Computed values

Formula & Space group & Method & Remark & Result & experiment \\
\hline
NiAs-type iron monoantimonide & - & r²SCAN & - & formation energy 0.09 eV/atom & formation enthalpy -10 kJ/mol (298 K) \\
Gd2SrO4 & Pnma & derived from displacements and Berry phases for the dielectric response (r²SCAN) & - & wavenumber of the lowest infrared-active vibration 53 cm^-1 & - \\
Zr2PbO2 & I4/mmm & the Boltzmann equation for a metal (on r²SCAN's electron-phonon coupling, with PBEsol's spin-orbit correction) & - & electronic mean free path ℓ at room temperature from r²SCAN, with any spin–orbit coupling correction included 2.9 nm; intrinsic (phonon-limited) resistivity ρ at room temperature 57.98 μΩ·cm; line resistivity at 8 nm linewidth and 300 K (square cross-section, r2SCAN with any spin-orbit coupling correction) 47.2 μΩ·cm; Drude relaxation time at room temperature (r2SCAN, with any spin-orbit correction) 5.7 fs; resistivity along the most resistive direction divided by that along the least resistive (r²SCAN, any spin-orbit correction included) 8.63; r2SCAN electron-phonon resistivity at room temperature in the lowest-resistivity direction, including any SOC correction 40.89 μΩ·cm & - \\
Mn3OF5 & C2/m & Boltzmann equation in r²SCAN & without scattering by spins & max-to-min anisotropy ratio of the phonon thermal conductivity at room temperature from r²SCAN BTE calculations 1.37; κ_lat along the lowest-conductivity axis (T = 300 K, BTE, r²SCAN) 3.72 W/(m·K); Tr(κL)/3 (r2SCAN, T = 300 K) 4.23 W/(m·K) & - \\
tetragonal silicon(IV) sulfide & I-42d & derived from AMSET without the carriers' screening of phonons (r²SCAN's bands fitted to HSE06's, with spin-orbit coupling), and from the phonons' Boltzmann equation (r²SCAN) & - & n-type zT_max at 600 K with κ_lat extrapolated from 300 K 0.11 & - \\
TaCsB2O6 & Pmn21 & r²SCAN & - & density ρ 4.90 g/cm^3; decomposition energy ΔEd (compound minus competing phases) -19 meV/atom; atomization energy per atom 6.60 eV/atom & - \\
Zr2Mo2C3 & C2/m & r²SCAN & - & imaginary part of the interband dielectric function averaged over 800–2500 nm 27.9; ⟨σ_abs⟩/V over the 700–1350 nm band for a small sphere in H₂O 5.5 μm² per μm³; ⟨σ_abs⟩/V over the 400–700 nm band for a small sphere in H₂O 12.9 μm² per μm³ & - \\
Ca3Nb2O8 & I41/a & r²SCAN & - & incompressibility 123 GPa & - \\